{"formula": "HfRh4TiZn2", "sg": "P4/mmm", "xc": "r²SCAN", "mean Bader charge (Hf) [e]": 1.73, "mean Bader charge (Ti) [e]": 1.55, "mean Bader charge (Rh) [e]": -0.95, "mean Bader charge (Zn) [e]": 0.27}
{"formula": "MnN2F2", "sg": "C2/m", "xc": "r²SCAN+rVV10", "hole mass within layers [m_e]": 3.1, "hole density of states mass [m_e]": 6.0, "effective density of valence states at 300 K [per cm³]": 3.7e+20, "distance to the next valence band of its spin [eV]": 0.00}
{"formula": "BaCaTe2", "sg": "R-3m", "xc": "r²SCAN+rVV10", "distance to the next valence band [eV]": 0.02}
{"formula": "Rb2PdP2", "sg": "Cmcm", "xc": "r²SCAN+SOC", "valence spin splitting [meV]": 0.00, "valence spin splitting coefficient α [eV Å]": 0.00, "conduction spin splitting [meV]": 0.00, "conduction spin splitting coefficient α [eV Å]": 0.00}
{"formula": "O5SbTa", "sg": "C2/c", "xc": "r²SCAN", "mean Bader basin volume (Ta) [Å³]": 9.1, "mean Bader basin volume (Sb) [Å³]": 8.7, "mean Bader basin volume (O) [Å³]": 13.5}
{"formula": "NiPt14Sb", "sg": "Cmmm", "xc": "r²SCAN", "volume [Å³/atom]": 15.5}
{"formula": "N6Sc8Zr", "sg": "R-3", "xc": "r²SCAN", "electrons outside the atoms per formula unit": 1.99}
{"formula": "Ga7La3Pt4", "sg": "C2/m", "xc": "r²SCAN", "plasma frequency [eV]": 3.14, "rms Fermi velocity [×10⁵ m/s]": 3.77, "resistivity times mean free path [×10⁻¹⁶ Ω m²]": 20.6, "lowest plasma frequency [eV]": 2.41, "highest plasma frequency [eV]": 3.83, "resistivity times mean free path along best axis [×10⁻¹⁶ Ω m²]": 14.8}
{"formula": "Ge4PdPt", "sg": "Pnc2", "xc": "r²SCAN", "volume [Å³/atom]": 18.0}
{"formula": "KNaO2Zn", "sg": "C2/c", "xc": "r²SCAN", "quadrupole coupling size (Na) [MHz]": 4.29, "highest NQR line (Na) [MHz]": 2.23, "field gradient Vzz (Zn) [×10²¹ V/m²]": -5.75, "field gradient's asymmetry (Zn)": 0.21, "quadrupole coupling size (Zn) [MHz]": 17.0, "highest NQR line (Zn) [MHz]": 5.05}
{"formula": "InSe3", "sg": "P1", "xc": "HSE", "calculated band gap [eV]": 0.95}
{"formula": "CdGeO8P2", "sg": "C2/m", "xc": "r²SCAN", "nearest neighbours (P–O) [Å]": 1.50, "nearest neighbours (Ge–O) [Å]": 1.82, "nearest neighbours (Cd–O) [Å]": 2.19}